Computed values

With PBE, we obtain for BaZnOSe (Pm, no. 6) (remark: doubtful: the result may have an error that comes from the set-up or the analysis) a d_avg (Zn site to first-shell neighbours) of 2.169 Å.